Computed values

compound	space group	system	method	remark	result
Si	Fd-3m	interstitial Cu at the perfect screw dislocation, Burgers vector 1/2⟨110⟩, line along ⟨110⟩, core structure: glide set, reconstructed with a double period, one defect per 15.4 Å of line	HSE06 on r2SCAN geometries	the same calculation in r2SCAN missed its lab check; the clean core has a lower form, which was corrected for	Eb to the dislocation (Eb > 0 attractive), EF − E_VBM = 0.22 eV 0.55 eV; Eb to the dislocation (Eb > 0 attractive), EF − E_VBM = 0.95 eV 0.73 eV
silicon carbide	#186	C-site F at the C-core 30° partial (Shockley type, basal plane), 4H polytype, Burgers vector 1/3⟨1-100⟩, line along ⟨11-20⟩, glide plane (0001), core structure: glide set, with its core atoms paired along the line, one defect per 12.3 Å of line	dielectric-dependent r2SCAN hybrid on r2SCAN geometries	the same calculation in r2SCAN missed its lab check in Si	defect–dislocation binding energy for q = +1, positive for attraction 3.61 eV
Cu	Fm-3m	Hf on Cu's site at the 1/2⟨110⟩ 60° dislocation, Burgers vector 1/2⟨110⟩, line along ⟨110⟩, glide plane (111), one defect per 7.6 Å of line	RPBE on PBEsol geometries	the same calculation in r2SCAN missed its lab check	Eb to the dislocation, positive if attractive 0.38 eV
GaAs	F-43m	interstitial H at the As core of the 90° Shockley partial, Burgers vector 1/6⟨112⟩, line along ⟨110⟩, glide plane (111), core structure: glide set, with the double-period reconstruction, one defect per 16.0 Å of line	r2SCAN meta-GGA	this method missed its lab check in Si; includes the potential of a charged line, which depends on the cell	Eb to the dislocation (Eb > 0 attractive), EF − E_VBM = 0.2 eV 0.76 eV; Eb to the dislocation (Eb > 0 attractive), EF − E_VBM = 0.82 eV 2.00 eV
Co	P63/mmc	Mg on Co's site at the basal ⟨a⟩ edge dislocation, Burgers vector 1/3⟨11-20⟩, line along ⟨1-100⟩, glide plane (0001), one defect per 8.7 Å of line	r2SCAN on RPBE geometries	this method missed its lab check in other metals; this method wrongly puts fcc cobalt below hcp	Eb to the dislocation, positive if attractive 0.46 eV
rhodium metal	#225	Zn solute substituting for Rh at the edge dislocation with Burgers vector 1/2⟨110⟩, b = 1/2⟨110⟩, line direction ⟨112⟩, slip plane (111), defect spacing of 9.3 Å along the line	r2SCAN on PBEsol geometries	this method missed its lab check in other metals	Eb to the dislocation, positive if attractive 0.29 eV
Ir	Fm-3m	Rh on Ir's site at the 1/2⟨110⟩ 60° dislocation, Burgers vector 1/2⟨110⟩, line along ⟨110⟩, glide plane (111), one defect per 8.1 Å of line	DFT (PBEsol)	the same calculation in r2SCAN missed its lab check in other metals	Eb to the dislocation, positive if attractive 0.10 eV
tungsten	#229	Os solute substituting for W at the edge dislocation with Burgers vector 1/2⟨111⟩, b = 1/2⟨111⟩, line direction ⟨112⟩, slip plane (110), defect spacing of 7.7 Å along the line	DFT (PBEsol)	the same calculation in r2SCAN missed its lab check	Eb to the dislocation, positive if attractive 1.11 eV